Simulation summary

GaCoHf (#189), -4.5% biaxial strain in the (10-10) plane / rSCAN / electronic density of states near the Fermi level (within about 0.2 eV) 0.642 states/eV per atom